First-principles data

| Formula | System | Method | Remark | Isotropic ²⁷Al hyperfine coupling a [MHz] | Axial ²⁷Al hyperfine coupling b (A∥ = a + 2b) [MHz] |
|---|---|---|---|---|---|
| α-aluminium oxide | Ca$_{Al}$-Cl$_{O}$ associate, charge +1, spin 1/2, about C1 symmetry, nucleus: Al with 6 O at 1.78 to 2.22 Å, 2.22 Å from the atom with the most spin | PBEsol on HSE06 geometries | the isotropic part lacks core polarization | -13.9 | 0.00 |
| wurtzite aluminum nitride | Mg$_{Al}$-Sc$_{Al}$ associate, charge 0, spin 1/2, about Cs symmetry, nucleus: Al with 4 N at 1.87 to 1.90 Å, 1.9 Å from the atom with the most spin | PBEsol on HSE06 geometries | the isotropic part lacks core polarization | -15.4 | 0.46 |